First-principles data

bare W(110), reaction Ru(EtCp)2 → C14H17Ru* + H* (by C-H scission; Ru(EtCp)2 = bis(ethylcyclopentadienyl)ruthenium), 1.13 nm² cell, gas at 10 Pa
functional: transition-state theory on r2SCAN+rVV10
remark: this method missed its lab check on sticking probabilities; crowded by its periodic images
decadic logarithm of the reverse reaction rate constant, k in s⁻¹, at 250 °C: 3.5
log10 of the reactive sticking probability at 250 °C: 0.0

a-HfO2 with a surface OH coverage of 6.7 per nm², reaction MoCl5 → MoCl4* + Cl*, 1.19 nm² slab cell, gas phase at 10 Pa
functional: transition-state theory on r2SCAN+rVV10
remark: this method missed its lab check on sticking probabilities; one patch of a glass that a learned potential made; other bonds change too
decadic logarithm of the reverse reaction rate constant, k in s⁻¹, at 250 °C: 2.6
log10 of the reactive sticking probability at 250 °C: 0.0

a-Al2O3 with a surface OH coverage of 7.2 per nm², reaction [C8H17S]* + MoCl5 → Cl* + [C8H17S]MoCl4 at a full inhibitor layer of 1-octanethiol (bound by OctSH + OH* → C8H17S* + H2O; 4.5 per nm²), less one molecule per cell,, 1.11 nm² slab cell, gas phase at 10 Pa
functional: transition-state theory on r2SCAN+rVV10
remark: not checked against measurements; from a constrained structure, not a true saddle; in the adsorbed product the ligand only bridges to the surface; one patch of a glass that a learned potential made; the slab has a lower form; the true top may be higher; with estimated vibrations
decadic logarithm of the reverse reaction rate constant, k in s⁻¹, at 400 °C: 6.6

clean Ru(0001), reaction Ru(chd)(CO)3 → Ru(chd)(CO)2* + CO* (Ru(chd)(CO)3 = tricarbonyl(1,3-cyclohexadiene)ruthenium) at a full inhibitor layer of pyridine (bound by pyridine → pyridine*; 2.5 per nm²), less one molecule per cell,, 1.57 nm² slab cell, gas phase at 10 Pa
functional: transition-state theory on rev-vdW-DF2//r2SCAN+rVV10
remark: not checked against measurements; from a constrained structure, not a true saddle; other bonds change too; with estimated vibrations
decadic logarithm of the reverse reaction rate constant, k in s⁻¹, at 250 °C: 7.1
log10 of the reactive sticking probability at 250 °C: 0.0

bare TiN(100), reaction RuO4 → RuO2* + O* + O* (in which further bonds part too), 1.16 nm² cell, gas at 10 Pa
functional: transition-state theory on optB88-vdW//r2SCAN+rVV10
remark: r2SCAN+rVV10 missed its lab check on sticking probabilities; a higher saddle may lie on the way; a structure isn't fully relaxed; other bonds change too
decadic logarithm of the reverse reaction rate constant, k in s⁻¹, at 250 °C: 3.9